crystal; symmetry; theory; result; experimental value
Al₃N₂Sb; P3m1; rev-vdW-DF2; mean atomic volume 15.8 Å^3/atom; -
CoB; Cmcm; r²SCAN; "polycrystalline transverse sound velocity 4.675 km/s; Debye temperature (elastic) 787.5 K"; CoB (Pnma): Debye temperature 696 K (calorimetric, low-temperature specific heat)